Calculated properties

Task: estimate the PBEsol on r²SCAN+rVV10 geometries result for a free-standing (10-10) film of 6 cation layers cut from wurtzite (P63mc) GaN (2×1 cell, bare, doped with 1 Al for Ga per 33 Å² cell, dopants in the middle layers) (remark: not checked against measurements).
Answer: solution energy (taking up wurtzite AlN and giving off wurtzite GaN) 0.037 eV per Al and magnitude of the doping-induced change in the vacuum-level step 0.01 eV

Q: What does r²SCAN on r²SCAN+rVV10 geometries give for a free-standing ZrO2 slab (parent phase: monoclinic P21/c, orientation: (-111), cation layers: 6) (bare, doped with 1 Al for Zr and 1 F for O per 44 Å² cell, dopants in the middle layers) (remark: not checked against measurements)?
A: The energy of solution per Al ion, corundum and HF taken up, monoclinic ZrO2 and H2O given off is 0.447 eV per Al and the magnitude of the doping-induced change in the vacuum-level step is 0.04 eV.